{"compound": "NaCoNi2O6", "space_group": "C2/m", "system": "(0 1 0) surface plane, 12.5 Å thick film", "method": "HSE12s", "total magnetic moment per atom [μB per atom]": 0.13}